First-principles data

When a Hf atom (bonded to 5 O at 1.93 to 2.77 Å and 1 Si at 2.79 Å; 1.6 Å from the defect's centre; 1.7 Å into the amorphous HfSiO4 from the interface) at an O vacancy (charge 0; 0.4 Å into the amorphous HfSiO4 from the interface) in a stack of HfSiO4 layer on the (001) surface of silicon is calculated with HSE06 (remark: one small model of the interface), the IAO partial charge on Hf in the ground state is 1.48 e.